Simulation summary

The etch step CF3I(g) → CF3 (on 1 O and 1 Zr) + I (on 2 Zr), with the surface's O-Zr formed (CF3I breaking its C-I bond) on bare monoclinic ZrO2(001) (1.07 nm² cell) was studied in HSE06-D3(BJ)//r2SCAN+rVV10 (remark: not checked against measurements; the surface is metastable, as it has a lower form), where its ΔE_ads before reaction (negative if bound) equals -0.77 eV and its ΔE_rxn (separated reactants → product) equals -2.90 eV.